| Compound | Space group | Functional | Remark | Result |
|---|---|---|---|---|
| Ni₂IrCu | P4/mmm | DFT-r2SCAN | - | average volume per atom 11.8 Å³ per atom |
| Sc₄Rh₂InGa | R3̄m | DFT-r2SCAN | - | number of electrons in occupied 5p states per In atom 2.7; normalized first moment of the occupied In 5p projected density of states about EF -2.56 eV; number of electrons in occupied 4s states per Ga atom 1.3; normalized first moment of the occupied Ga 4s projected density of states about EF -6.80 eV; number of electrons in occupied 4p states per Ga atom 2.7; normalized first moment of the occupied Ga 4p projected density of states about EF -2.54 eV |
| Zr₂FeCo | P4/mmm | DFT-r2SCAN | - | real part of the relative permittivity at 633 nm 6.2; ε2 at 633 nm 23 |
| Cs3LaBr6 | C2/c | r²SCAN+rVV10 | - | E_hull 16 meV per atom; E_coh 3.72 eV per atom; theoretical density 4.11 g cm⁻³ |
| Y2Ir3Cu | R-3m | DFT-r2SCAN | - | C11 297 GPa; C12 145 GPa; C13 119 GPa; C33 286 GPa; C44 57.2 GPa; C14 11.0 GPa |
| Sr6Mg3Zn | P21/m | DFT-r2SCAN | - | average partial charge on strontium by Bader partitioning 1.06 e; average partial charge on magnesium by Bader partitioning -1.46 e; average partial charge on zinc by Bader partitioning -1.97 e |
| Cs₂Tl₃Br₅ | C2/m | r²SCAN+rVV10 shifted to the HSE06 gap | - | energy at which direct absorption first reaches 1 per micrometre 3.68 eV; computed absorption onset relative to the band gap 0.15 eV; energy at which direct absorption first reaches 10 per micrometre 4.29 eV; α_direct at λ = 589 nm 0.00 per μm; ideal solar cell efficiency η (thickness L = 0.5 μm, direct absorption) 0.6 % |
| Tl₃Ce₂MnSe₆ | C2/m | r²SCAN+rVV10 | - | net magnetic moment μ 0.00 μB per atom |
| MnFe₂Ru | I4/mmm | DFT-r2SCAN | - | electric field gradient (EFG) Vzz at manganese nuclei 2.25 ×10²¹ V/m²; ηQ(Mn) 0.00; unsigned quadrupole coupling constant (QCC) of Mn 18.0 MHz; position of the highest-frequency peak in the manganese NQR spectrum 5.40 MHz; electric field gradient (EFG) Vzz at iron nuclei 2.32 ×10²¹ V/m²; ηQ(Fe) 0.00 |
| La₂MgCu₄Zn₃ | P4̄m2 | DFT-r2SCAN | - | La 5d projected DOS at the Fermi level (states/eV per La atom) 1.50; La 4f projected DOS at the Fermi level (states/eV per La atom) 0.14; Cu 3d projected DOS at the Fermi level (states/eV per Cu atom) 0.097; Zn 3d projected DOS at the Fermi level (states/eV per Zn atom) 0.010 |
| Y₆ZnS₅ | C2/m | DFT-r2SCAN | metallic, and in good metals electrons carry most of the heat | Pugh ratio (K/G) 1.59; speed of sound (longitudinal) 5.72 km/s; transverse elastic wave velocity vt 3.34 km/s; average acoustic velocity 3.71 km/s; ΘD 395 K; minimum lattice thermal conductivity 0.88 W/m·K |
| C₁₄H₂₄CuN₂O₁₀S₄ | P1̄ | r²SCAN+rVV10 | - | C11 19.0 GPa; C12 12.8 GPa; C13 15.5 GPa; C22 36.4 GPa; C23 13.6 GPa; C33 25.5 GPa |
| Ca₂CdSb₂ | Pnma | r²SCAN+rVV10 | - | E_hull 0.0 meV per atom; E_coh 3.23 eV per atom; theoretical density 4.95 g cm⁻³; formation energy with SOC -0.960 eV per atom |
| C15H9BrCl2O | P-1 | r²SCAN+rVV10 | - | C45 1.4 GPa; C46 -1.0 GPa; C56 -1.8 GPa |
| RhBiP | P2₁/c | DFT-r2SCAN | - | optical reflectivity R at 450 nm 55 %; optical reflectivity R at 550 nm 54 %; optical reflectivity R at 633 nm 52 %; optical reflectivity R at 650 nm 51 % |
| Cr₄Si₄O₁₃ | P1̄ | r²SCAN+U shifted to the HSE06 gap | - | refractive index extrapolated to infinite wavelength 1.85; ε∞ 3.44; index of refraction n for 589 nm light 1.92; birefringence Δn at long wavelengths 0.129; Δn at 589 nm 0.224; Abbe's number 8.7 |
| Cs₃LiMg₂Br₈ | P3̄m1 | r²SCAN+rVV10 | - | average partial charge on cesium by Bader partitioning 0.86 e; average partial charge on lithium by Bader partitioning 0.92 e; average partial charge on magnesium by Bader partitioning 1.69 e; average partial charge on bromine by Bader partitioning -0.86 e |
| MnNpBr6 | R-3 | r²SCAN+U | - | Mn spin moment magnitude (with SOC) 4.56 Bohr magnetons; Np spin moment magnitude (with SOC) 2.90 Bohr magnetons; total spin mag. moment incl. SO coupling 7.88 μB per formula unit |
| MnPd₇Sb₂ | I4/mmm | DFT-r2SCAN | - | average volume per atom 17.5 Å³ per atom |
| Ag₂MgCl₅ | C2/m | r²SCAN+rVV10 | - | Ag 4d projected DOS at the Fermi level (states/eV per Ag atom) 0.52; Cl 3p projected DOS at the Fermi level (states/eV per Cl atom) 0.31 |
| C₂H₇O₈P₂Yb | P1̄ | r²SCAN+rVV10 | - | B0 37 GPa |
| LaCoAl₃ | Pnma | DFT-r2SCAN | - | maximum spin moment within an atomic sphere 0.72 Bohr magnetons |
| wurtzite manganese monoselenide | - | DFT-r2SCAN | - | maximum spin moment within an atomic sphere 4.26 Bohr magnetons; ΔE (lowest non-altermagnetic order minus lowest altermagnetic order) -35 meV per magnetic atom |
| CoThI | P3̄m1 | DFT-HSE06 | - | magnitude of the largest Co magnetic moment within atomic spheres 1.43 Bohr magnetons |
| BaScBi₂ | C2/m | r²SCAN+rVV10 | - | Bader volume averaged over Ba sites 29.6 Å³; Bader volume averaged over Sc sites 14.4 Å³; Bader volume averaged over Bi sites 49.4 Å³ |
| Rb₂NbOF₅ | I4mm | DFT-r2SCAN | - | electron band mass 19.00 m₀ |
| KTl₃(SeO₃)₂ | C2/m | DFT-r2SCAN | - | computed E_gap 3.09 eV |
| BaRhSi₃ | I4mm | DFT-r2SCAN | - | resistivity × MFP, worst axis 20.2 ×10⁻¹⁶ Ω m² |
| Y₃Cu₄Ge₂ | P6̄2m | DFT-r2SCAN | - | E_f -0.54 eV per atom |
| La2RhPt3Ga4 | P-4m2 | DFT-r2SCAN | - | closest Pt–Ga contact distance 2.51 Å; closest Rh–Ga contact distance 2.51 Å; closest La–Pt contact distance 3.28 Å |
| BaPt₂Cu₃ | P6/mmm | DFT-r2SCAN | - | resistivity × MFP, worst axis 21.0 ×10⁻¹⁶ Ω m² |
| CeMgPN | R-3m | r²SCAN shifted to the HSE06 gap | - | ordinary-ray index of refraction at a wavelength of 589 nm 4.42; index of refraction for c-polarized light (589 nm) 4.65 |